| crystal | system | method | remark | result |
|---|---|---|---|---|
| a-SiOₓ (x = 1.5, Si44O66 model) | one He atom, at one cell's bottleneck, in a ring of 7 Si and 5 O atoms, centred 2.28 Å from the nearest atom of the undisturbed glass, closest contact He to O 2.38 Å | r2SCAN+rVV10 | not checked against measurements; the glass is a bond-switching model | E_TS − E_gas for permeation (TS: highest point of the easiest path through the glass, gas: free-gas reference state) 0.17 eV; diffusion barrier (highest point on the lowest-barrier path through the glass, relative to the lowest-energy site) 0.22 eV; zero-point energy correction to the permeation barrier 0.04 eV |
| MgSiO3 in the amorphous state | one N2 molecule, at one cell's bottleneck, in a ring of 2 Mg, 4 Si and 6 O atoms, centred 1.88 Å from the nearest atom of the undisturbed glass, closest contact N to O 2.25 Å | PBE0-D3(BJ) on r2SCAN+rVV10 geometries | not checked against measurements; a learned potential made the glass; a lower path may be missing | E_TS − E_gas for permeation (TS: highest point of the easiest path through the glass, gas: free-gas reference state) 3.06 eV; diffusion barrier (highest point on the lowest-barrier path through the glass, relative to the lowest-energy site) 2.61 eV |
| amorphous Ga2O3 | one triplet O2 molecule, at one cell's bottleneck, centred 2 Å from the nearest atom of the undisturbed glass, closest contact O to Ga 2.14 Å | r2SCAN+rVV10 | not checked against measurements; a learned potential made the glass; bonds of the glass change; the search can miss sites where the gas takes an electron or reacts; the gas only turns or shifts at the saddle; a lower path may be missing | E_TS − E_gas for permeation (TS: highest point of the easiest path through the glass, gas: free-gas reference state) 3.63 eV; diffusion barrier (highest point on the lowest-barrier path through the glass, relative to the lowest-energy site) 3.06 eV; zero-point energy correction to the permeation barrier 0.06 eV |
| amorphous ZrSiO4 | one Kr atom, at one cell's bottleneck, in a ring of 1 Zr, 6 Si and 7 O atoms, centred 1.67 Å from the nearest atom of the undisturbed glass, closest contact Kr to O 2.67 Å | PBE0-D3(BJ) on r2SCAN+rVV10 geometries | not checked against measurements; a learned potential made the glass | E_TS − E_gas for permeation (TS: highest point of the easiest path through the glass, gas: free-gas reference state) 3.13 eV; diffusion barrier (highest point on the lowest-barrier path through the glass, relative to the lowest-energy site) 3.04 eV |